We ran at 0 K, r²SCAN on Mg2CdZn2Te5 (I-4m2) and found that its largest clamped Pockels coefficient r is 3.93 pm/V, its largest clamped n³r over the permittivity along the field is 7.04 pm/V and its clamped n³r in the best direction is 64.9 pm/V.

When half-Heusler TiPdSn is calculated with at 0 K, r²SCAN+rVV10, the largest clamped Pockels coefficient r is 1.23 pm/V, the largest clamped n³r is 122.5 pm/V and the clamped n³r over the permittivity along the field in the best direction is 4.55 pm/V.

When Cu₂CdSiSe₄ (Pmn2₁, #31) is calculated with at 0 K, r²SCAN+rVV10, the largest clamped Pockels coefficient r is 2.23 pm/V, the clamped n³r in the best direction is 53.9 pm/V and the largest clamped n³r over the permittivity along the field is 5.05 pm/V.

We ran at 0 K, r²SCAN on defect chalcopyrite HgGa2S4 (I-4) and found that its largest clamped Pockels coefficient r is 5.87 pm/V, its largest clamped n³r over the permittivity along the field is 7.80 pm/V and its clamped n³r in the best direction is 87.5 pm/V.

We ran at 0 K, r²SCAN on ScAl₃N₄ (Cm, #8) and found that its largest clamped Pockels coefficient r is 2.08 pm/V, its largest clamped n³r over the permittivity along the field is 2.36 pm/V and its clamped n³r in the best direction is 21.9 pm/V.

When Cd₃Zn₂TeSe₄ (C2, #5) is calculated with at 0 K, r²SCAN+rVV10, the largest clamped Pockels coefficient r is 4.24 pm/V, the clamped n³r in the best direction is 75.6 pm/V and the largest clamped n³r over the permittivity along the field is 7.51 pm/V.

We ran at 0 K, r²SCAN+rVV10 on chalcopyrite AgAlTe₂ and found that its largest clamped Pockels coefficient r is 4.28 pm/V, its largest clamped n³r is 89.6 pm/V and its clamped n³r over the permittivity along the field in the best direction is 9.52 pm/V.

When NaCaBeSi₂O₆F (P2₁2₁2₁, #19) is calculated with at 0 K, r²SCAN, the largest clamped Pockels coefficient r is 0.20 pm/V, the largest clamped n³r over the permittivity along the field is 0.14 pm/V and the clamped n³r in the best direction is 0.83 pm/V.

We ran at 0 K, r²SCAN+rVV10 on Pb₃Tb₁₄Se₂₄ (C2, #5) and found that its largest clamped Pockels coefficient r is 0.73 pm/V, its clamped n³r in the best direction is 21.1 pm/V and its largest clamped n³r over the permittivity along the field is 0.76 pm/V.

When Li₂SiO₃ (Cmc2₁, #36) is calculated with at 0 K, r²SCAN, the largest clamped Pockels coefficient r is 2.15 pm/V, the clamped n³r in the best direction is 9.05 pm/V and the largest clamped n³r over the permittivity along the field is 1.25 pm/V.